DFT results

According to LDA, the (001) surface of Sc2TaNbGe2 (space group P-4m2) (14.7 Å film) (remark: doubtful: it includes the strain energy of another functional's geometry) has an E_surf of 1.21 J/m^2.
At the HSE03+SOC level, the (010) surface plane of Sc-Ta-Co-Bi compound ScTaCo₂Bi₂ (space group Pmn2₁) (8.6 Å thick) shows a calculated minimum direct band gap of 0.442 eV.
According to r²SCAN, TiNbCN(110) (space group I4₁md) (7.7 Å thick) has a DOS near EF (about ±0.2 eV) of 0.396 states/eV per atom.
At the r2SCAN+D3(BJ)-ATM level, Ca₄PdO₆ (calcium palladium oxide) (space group R3̄c) shows a calculated maximum gap around the Fermi energy of 2.358 eV and a calculated occupied-unoccupied gap of 2.358 eV.
According to PET-MAD-S 1.6+D3(BJ) (machine-learned potential), the neutral V_Hf defect in HfAt₄ (space group P1̄) (30-atom supercell, Hf-rich conditions) has a ΔEf of 4.25 eV.
At the r²SCAN level, Rh substituting for Ru in Ba3LaRu2O9 (space group P63/mmc) (1 in 4) shows a lattice parameter a of 5.950 angstrom and a ⟨dNN⟩ (dopant site, 6-fold coordination) of 2.012 angstrom.
According to MACE-MPA-0 (machine-learned potential), CaMnFeSi₂ (calcium manganese iron silicide) (space group I4̄m2) has a bulk modulus B0 of 93 GPa.
According to r²SCAN, the neutral V_Cu defect in Ag-Cu compound AgCu₂ (space group I4/mmm) (27-atom host supercell) has a mean outward relaxation of the nearest neighbours around the defect of -0.027 angstrom and a maximum host-atom displacement of 0.120 angstrom.
According to vdW-DF-cx, a (100) slab of BaNiO₂ (barium nickel oxide) (t ≈ 14 Å, outermost O atoms replaced with Se) has a DOS near EF (about ±0.2 eV) of 0.318 states/eV per atom, a spin polarization ratio near the Fermi energy of 13.08 % and a maximum site-projected spin moment of 0.092 Bohr magnetons.
According to r²SCAN, the (100) surface plane of Mo-Cr compound MoCr₄ (space group I4/m) (16.1 Å thick) has an E_surf of 3.46 J/m^2.
According to HSE06, Sr3Nb2O7 (space group I4/mmm) has a DOS near EF (about ±0.4 eV) of 0.197 states/eV per atom.
According to LDA, the Ca-Ag-Ga compound Ca₆AgGa₅ (space group Cmmm) has a DOS near EF (about ±0.4 eV) of 0.507 states/eV per atom.
At the mBJ level, MgAlGaGeN₄ (space group Ima2) shows a median optical transition energy of 9.001 eV.
At the PBEsol level, the neutral Sr_Mg defect in Sr-Mg-Ag-Sn compound SrMg₂Ag₂Sn₂ (space group R3̄m) (28-atom host supercell) shows a DOS near EF (about ±0.4 eV) of 0.281 states/eV per atom.
At the HSE06 level, BeS (beryllium sulfide) (space group P4₂/mnm) shows a V/N of 14.9 Å³ per atom.
According to r²SCAN, TlAsF₆(112̄0) (space group R3̄) (7.6 Å thick) has an ionization potential of 9.15 eV.
According to r2SCAN+D3(BJ)-ATM, HfZrSe₃Te (space group P3̄m1) has a DOS near EF (about ±0.4 eV) of 0.184 states/eV per atom.
At the WC level, the neutral V_Mo defect (site 3 of 3) in Ti-Mo compound TiMo₇ (space group R3̄m) (32-atom host supercell) shows a DOS near EF (about ±0.4 eV) of 0.697 states/eV per atom.
According to PBEsol, Sr4Ga3Ge (space group Pmm2) has a DOS near EF (about ±0.4 eV) of 0.691 states/eV per atom.
At the MACE-MPA-0 (machine-learned potential) level, the Bi_Sb defect in Al₅NAs₃Sb (space group P1) (1 of 4 replaced) shows an energy of substitution of 0.64 eV.
According to HSE06, the Ru_In defect in chalcopyrite CuInS₂ (space group I4̄2d) (1 of 8 replaced) has an energy of substitution of 2.36 eV.
According to r²SCAN, the neutral V_Cl defect (site 3 of 3) in KMnCl₃ (potassium manganese chloride) (space group P1̄) (30-atom host supercell) has a net spin magnetization integrated over the cell of 1 Bohr magnetons and a maximum site-projected spin moment of 4.386 Bohr magnetons.
At the r²SCAN level, Ca₃CrN₃ (calcium chromium nitride) (space group Cmcm) (remark: doubtful: differences from other cells or methods may come from unequal k-meshes, smearings or other settings) shows a maximum site-projected spin moment of 0.779 Bohr magnetons.
At the r2SCAN+SOC level, the Nb-Hg compound Nb₃Hg₂ (space group I4/mmm) shows a DOS near EF (about ±0.4 eV) of 0.586 states/eV per atom.